Simulation summary

Formula, Method, E − E(P3221) [meV/atom]
alpha-quartz germania, SevenNet-l3i5 (machine-learned potential), -0.01